Calculations on KLi3I4 (Pm-3m) with PBEsol yield a compression modulus of 18 GPa. Calculations on AlB2-type MoB₂ (at 15 gigapascals) with PET-OMAD-S (machine-learned potential) (remark: without LO-TO splitting) yield a highest Γ-point phonon frequency of 914 cm⁻¹.